First-principles data

r2SCAN+D3(BJ) predicts that MoNbSe₄ (#164) has a density of states within about 0.4 eV of the Fermi level of 0.380 states/eV per atom.